We ran vdW-DF2 on HfS3 in P21/m, #11 and found that its ΔEf is -1.36 eV/atom.